Simulation summary

| formula | space group | system | method | remark | result |
|---|---|---|---|---|---|
| InGeTe3 | R-3, #148 | n-type conduction | HSE06+SOC | - | highest power factor over relaxation time (300 K) 16 ×10¹⁰ W/(m K² s); highest power factor over relaxation time (600 K) 35 ×10¹⁰ W/(m K² s); highest power factor over relaxation time (900 K) 47 ×10¹⁰ W/(m K² s) |
| IrRhTa6 | Pm-3, #200 | - | PBEsol+SOC | - | phonon-limited resistivity at 300 K 28 μΩ cm |
| weberite-type TaLa3O7 | - | - | DFT (r2SCAN) | has imaginary modes | highest polar longitudinal frequency 650 cm-1 |
| In2Te2S | Imm2, #44 | holes | HSE06+SOC | - | Seebeck coefficient at 600 K (doping 1e+18 per cm³) 544 μV/K; Seebeck coefficient at 600 K (doping 1e+19 per cm³) 351 μV/K; Seebeck coefficient at 600 K (doping 1e+20 per cm³) 192 μV/K; Seebeck coefficient at 600 K (doping 1e+21 per cm³) 95 μV/K |
| KB21H18 | C2, #5 | holes | r²SCAN+SOC | The holes are so heavy that they may hop rather than move in bands, which the calculation assumes | Seebeck coefficient at 600 K (doping 1e+18 per cm³) 806 μV/K; Seebeck coefficient at 600 K (doping 1e+19 per cm³) 607 μV/K; Seebeck coefficient at 600 K (doping 1e+20 per cm³) 409 μV/K; Seebeck coefficient at 600 K (doping 1e+21 per cm³) 212 μV/K |
| CaC2O2N2 | R3c, #161 | - | DFT (r2SCAN) | - | spontaneous polarisation 6.6 μC/cm²; switching barrier upper bound 19.7 meV/atom; polar well depth upper bound 19.7 meV/atom; ideal switching field upper bound 68.8 MV/cm; non-polar reference's energy above the crystal 19.7 meV/atom |
| SnCdAg2Te4 | I-42m, #121 | - | HSE06+SOC | - | undoped carriers of each sign (300 K) 1e+15 per cm³; undoped carriers of each sign (600 K) 1.7e+17 per cm³; undoped carriers of each sign (900 K) 1.6e+18 per cm³ |
| Bi4Sr3BaO12 | P1, #1 | - | r²SCAN+SOC | The undoped crystal's own electrons and holes change the coefficient by 10 μV/K or more up to 10¹⁸ per cm³ at 600 K and up to 10¹⁹ at 900 K, and the second set's often at heavier doping and lower temperature too. Those values, of which some even have their sign reversed, hang on the gap, and on giving electrons and holes the same relaxation time. r2SCAN usually makes a gap too narrow. HSE06 gives these bands a gap of 0.96 eV | undoped conductivity over relaxation time (300 K) 7.3e-05 ×10¹⁸ per Ω m s; undoped conductivity over relaxation time (600 K) 0.039 ×10¹⁸ per Ω m s; undoped conductivity over relaxation time (900 K) 0.41 ×10¹⁸ per Ω m s |
| LaCaNaH6 | P3, #143 | temp. 300 K | DFT (r2SCAN) | - | frequency below which heat is carried in 100 nm grains (50%) 89 cm-1; frequency below which heat is carried in 100 nm grains (90%) 188 cm-1 |
| Cr3B7O13Cl | F-43c, #219 | - | r²SCAN+U | - | mean on site force constant (Cr) 207 N/m; mean on site force constant (B) 531 N/m; mean on site force constant (O) 434 N/m; mean on site force constant (Cl) 28 N/m |
| NbMnLaCaO6 | Pc, #7 | - | r²SCAN+U and HSE06 | - | largest longitudinal e 0.52 C/m²; largest longitudinal d 4.0 pC/N; largest shear d 5.9 pC/N; size of hydrostatic d 1.2 pC/N; largest longitudinal g 12.4 mV m/N; largest thickness coupling k2 0.4 % |
| Na2Ni(SeO4)2·2H2O | P-1, #2 | - | r²SCAN+U | - | mean on site force constant (Na) 42 N/m; mean on site force constant (Ni) 204 N/m; mean on site force constant (H) 254 N/m; mean on site force constant (Se) 942 N/m; mean on site force constant (O) 324 N/m |
| Mn2Ba2OSe2F2 | I4/mmm, #139 | - | hybrid DFT (HSE06) | - | electronic permittivity 4.59; refractive index 2.14; birefringence 0.204; reflectance below the gap 0.132; electronic polarisability 23.3 Å³ per formula unit |
| Sb2S3 | P-1, #2 | holes | HSE06+SOC | - | highest power factor over relaxation time (300 K) 6.6 ×10¹⁰ W/(m K² s); highest power factor over relaxation time (600 K) 14 ×10¹⁰ W/(m K² s); highest power factor over relaxation time (900 K) 19 ×10¹⁰ W/(m K² s) |
| HgAg2SiTe2Se2 | C2, #5 | - | HSE06+SOC | - | undoped conductivity over relaxation time (best conducting, 600 K) 0.00065 ×10¹⁸ per Ω m s; undoped conductivity over relaxation time (best conducting, 900 K) 0.023 ×10¹⁸ per Ω m s; undoped conductivity over relaxation time (second, 600 K) 0.00059 ×10¹⁸ per Ω m s; undoped conductivity over relaxation time (second, 900 K) 0.023 ×10¹⁸ per Ω m s; undoped conductivity over relaxation time (third, 600 K) 0.00050 ×10¹⁸ per Ω m s; undoped conductivity over relaxation time (third, 900 K) 0.018 ×10¹⁸ per Ω m s |
| Bi2Sr4O | P21/m, #11 | holes | HSE06+SOC | - | highest power factor over relaxation time (with a coefficient of at least 100 microvolt per K, 300 K) 2.7 ×10¹⁰ W/(m K² s) |